Within HSE06+D3, C5H5NO3S (P21/c) (at 3 gigapascals) is found to have a maximum distance from O to its first-shell neighbors of 1.451 angstrom and a volumetric change of -10.59 %. FePd6Ni (P4/mmm) was studied in PBEsol+DMFT, where its max. long-lived d moment (PM state) equals 3.018 μB and its maximum short-time (τ = 0) d-shell moment equals 3.127 μB.